Computed values

EAM (force field) predicts that the Fe-Pt-Pd-Ni compound Fe₂PtPdNi₄ (space group No. 25) has a shear modulus (Hill average) of 53.91 GPa, a Young's modulus (Hill average) of 146.1 GPa, a Poisson's ratio (Hill average) of 0.355, a longitudinal speed of sound in a polycrystal of 4.608 km/s, a transverse speed of sound in a polycrystal of 2.184 km/s and an elastic Debye temperature of 320.4 K.
SevenNet-l3i5 (machine-learned potential) gives CoPtSi (space group P63/mmc) a shear modulus (Hill average) of 54.19 GPa, a Young's modulus (Hill average) of 152.5 GPa, an elastic constant C11 of 361.3 GPa, an elastic constant C12 of 272.5 GPa, an elastic constant C13 of 222.3 GPa and an elastic constant C33 of 323.1 GPa.